Computed values

crystal & functional & remark & result \\
\hline
amorphous Hf60Zr28Ti12 oxide & r2SCAN+rVV10 & a learned potential made the glass & harmonic cV at 500 K 0.391 J/(g K); harmonic cV at 600 K 0.405 J/(g K) \\
amorphous In53Ga18Zn15Sn14 oxide & r2SCAN+rVV10 & a learned potential made the glass & harmonic cV at 500 K 0.455 J/(g K); harmonic cV at 600 K 0.469 J/(g K) \\
amorphous Hf42Ti31Al15Zr12 oxide & r2SCAN+rVV10 & a learned potential made the glass & harmonic cV at 500 K 0.473 J/(g K); harmonic cV at 600 K 0.491 J/(g K) \\
amorphous germanium-arsenic-selenium (20 at.% Ge, 45 at.% As and 35 at.% Se) & r2SCAN+rVV10 & a learned potential made the glass & harmonic cV at 100 K 0.220 J/(g K); harmonic cV at 150 K 0.268 J/(g K); harmonic cV at 200 K 0.291 J/(g K); harmonic cV at 250 K 0.303 J/(g K); harmonic cV at 300 K 0.311 J/(g K); harmonic cV at 400 K 0.318 J/(g K) \\